Simulation summary

* Rb2ReO2F4 (space group Cmc2_1): r2SCAN meta-GGA average partial charge on rubidium by Bader partitioning 0.92 e, average partial charge on rhenium by Bader partitioning 2.94 e, average partial charge on oxygen by Bader partitioning -0.93 e, average partial charge on fluorine by Bader partitioning -0.73 e
* Na4TiSe4 (space group C2/c): r2SCAN+rVV10 average partial charge on sodium by Bader partitioning 0.85 e, average partial charge on titanium by Bader partitioning 1.67 e, average partial charge on selenium by Bader partitioning -1.27 e
* CuTe2Br (space group P2_1/c): r2SCAN+rVV10 average partial charge on copper by Bader partitioning 0.38 e, average partial charge on tellurium by Bader partitioning 0.09 e, average partial charge on bromine by Bader partitioning -0.57 e
* Sc5Zr4N10 (space group C2/m): r2SCAN meta-GGA average partial charge on scandium by Bader partitioning 1.86 e, average partial charge on zirconium by Bader partitioning 2.27 e, average partial charge on nitrogen by Bader partitioning -1.84 e
* TaZn2 (space group P63/mmc): r2SCAN meta-GGA average partial charge on tantalum by Bader partitioning 0.63 e, average partial charge on zinc by Bader partitioning -0.31 e
* CeAg2Ge2 (space group I4/mmm): r2SCAN meta-GGA average partial charge on cerium by Bader partitioning 1.54 e, average partial charge on silver by Bader partitioning -0.24 e, average partial charge on germanium by Bader partitioning -0.53 e
* La2(CN2)3 (space group R-3c): r2SCAN meta-GGA average partial charge on lanthanum by Bader partitioning 2.19 e, average partial charge on carbon by Bader partitioning 1.78 e, average partial charge on nitrogen by Bader partitioning -1.62 e
* cubic CuSe2: r2SCAN meta-GGA average partial charge on copper by Bader partitioning 0.54 e, average partial charge on selenium by Bader partitioning -0.27 e
* V4FeGaC2 (space group P-6m2): r2SCAN meta-GGA average partial charge on vanadium by Bader partitioning 1.17 e, average partial charge on iron by Bader partitioning -0.51 e, average partial charge on gallium by Bader partitioning -0.63 e, average partial charge on carbon by Bader partitioning -1.76 e
* CrMnAs2 (space group P-3m1): r2SCAN meta-GGA average partial charge on chromium by Bader partitioning 0.98 e, average partial charge on manganese by Bader partitioning 0.95 e, average partial charge on arsenic by Bader partitioning -0.96 e
* NaPd2S3 (space group P-3m1): r2SCAN meta-GGA average partial charge on sodium by Bader partitioning 0.87 e, average partial charge on palladium by Bader partitioning 0.35 e, average partial charge on sulfur by Bader partitioning -0.52 e
* La3Cu2In4 (space group C2/m): r2SCAN meta-GGA average partial charge on lanthanum by Bader partitioning 1.38 e, average partial charge on copper by Bader partitioning -0.68 e, average partial charge on indium by Bader partitioning -0.70 e
* La2RhPd3Sn4 (space group P-4m2): r2SCAN meta-GGA average partial charge on lanthanum by Bader partitioning 1.61 e, average partial charge on rhodium by Bader partitioning -0.88 e, average partial charge on palladium by Bader partitioning -0.96 e, average partial charge on tin by Bader partitioning 0.14 e
* Sc7SnS5 (space group Cmcm): r2SCAN meta-GGA average partial charge on scandium by Bader partitioning 1.47 e, average partial charge on tin by Bader partitioning -2.04 e, average partial charge on sulfur by Bader partitioning -1.66 e
* CsNiNp2S4 (space group Cmcm): r2SCAN meta-GGA average partial charge on cesium by Bader partitioning 0.78 e, average partial charge on nickel by Bader partitioning 0.42 e, average partial charge on neptunium by Bader partitioning 1.84 e, average partial charge on sulfur by Bader partitioning -1.22 e
* TiAlGe (space group P4/nmm): r2SCAN meta-GGA average partial charge on titanium by Bader partitioning 0.94 e, average partial charge on aluminum by Bader partitioning 1.04 e, average partial charge on germanium by Bader partitioning -1.98 e
* CaIn8Bi6 (space group R-3): r2SCAN+rVV10 average partial charge on calcium by Bader partitioning 1.40 e, average partial charge on indium by Bader partitioning 0.26 e, average partial charge on bismuth by Bader partitioning -0.58 e
* Ba2CuGe3 (space group Fmmm): r2SCAN meta-GGA average partial charge on barium by Bader partitioning 1.24 e, average partial charge on copper by Bader partitioning -0.28 e, average partial charge on germanium by Bader partitioning -0.74 e
* Zr5FeRu4 (space group P4/mmm): r2SCAN meta-GGA average partial charge on zirconium by Bader partitioning 1.49 e, average partial charge on iron by Bader partitioning -1.21 e, average partial charge on ruthenium by Bader partitioning -1.56 e
* AgCrF4 (space group P2_1/c): r2SCAN+U average partial charge on silver by Bader partitioning 0.82 e, average partial charge on chromium by Bader partitioning 2.08 e, average partial charge on fluorine by Bader partitioning -0.72 e
* SrCoSeO6 (space group C2): r2SCAN+U average partial charge on strontium by Bader partitioning 1.72 e, average partial charge on cobalt by Bader partitioning 1.69 e, average partial charge on selenium by Bader partitioning 2.91 e, average partial charge on oxygen by Bader partitioning -1.05 e
* KCaNiCl6 (space group C2): r2SCAN+U+rVV10 average partial charge on potassium by Bader partitioning 0.88 e, average partial charge on calcium by Bader partitioning 1.59 e, average partial charge on nickel by Bader partitioning 1.19 e, average partial charge on chlorine by Bader partitioning -0.61 e
* AgAsS2 (space group Cc): r2SCAN meta-GGA average partial charge on silver by Bader partitioning 0.47 e, average partial charge on arsenic by Bader partitioning 0.88 e, average partial charge on sulfur by Bader partitioning -0.67 e
* ReBrCl6 (space group C2/c): r2SCAN+rVV10 average partial charge on rhenium by Bader partitioning 1.98 e, average partial charge on bromine by Bader partitioning 0.20 e, average partial charge on chlorine by Bader partitioning -0.36 e
* CdInPuCl6 (space group P-31c): r2SCAN+U average partial charge on cadmium by Bader partitioning 1.23 e, average partial charge on indium by Bader partitioning 0.85 e, average partial charge on plutonium by Bader partitioning 2.07 e, average partial charge on chlorine by Bader partitioning -0.69 e
* YTiB4 (space group P6/mmm): r2SCAN meta-GGA average partial charge on yttrium by Bader partitioning 1.45 e, average partial charge on titanium by Bader partitioning 1.61 e, average partial charge on boron by Bader partitioning -0.77 e
* K5Bi2F12 (space group C2/m): r2SCAN meta-GGA average partial charge on potassium by Bader partitioning 0.90 e, average partial charge on bismuth by Bader partitioning 2.38 e, average partial charge on fluorine by Bader partitioning -0.77 e
* TmCuB5O10 (space group Ibam): r2SCAN+U average partial charge on thulium by Bader partitioning 2.32 e, average partial charge on copper by Bader partitioning 1.29 e, average partial charge on boron by Bader partitioning 2.44 e, average partial charge on oxygen by Bader partitioning -1.58 e
* Hf3Cu2Al3 (space group Cmcm): r2SCAN meta-GGA average partial charge on hafnium by Bader partitioning 1.28 e, average partial charge on copper by Bader partitioning -2.26 e, average partial charge on aluminum by Bader partitioning 0.23 e
* Li2CrUSe4 (space group P2/m): r2SCAN meta-GGA average partial charge on lithium by Bader partitioning 0.90 e, average partial charge on chromium by Bader partitioning 1.19 e, average partial charge on uranium by Bader partitioning 1.90 e, average partial charge on selenium by Bader partitioning -1.22 e
* Ag2MgF4 (space group Cmmm): r2SCAN meta-GGA average partial charge on silver by Bader partitioning 0.75 e, average partial charge on magnesium by Bader partitioning 1.79 e, average partial charge on fluorine by Bader partitioning -0.82 e
* Ba2MnGaTe5 (space group Cmc2_1): r2SCAN+rVV10 average partial charge on barium by Bader partitioning 1.39 e, average partial charge on manganese by Bader partitioning 0.98 e, average partial charge on gallium by Bader partitioning 0.68 e, average partial charge on tellurium by Bader partitioning -0.89 e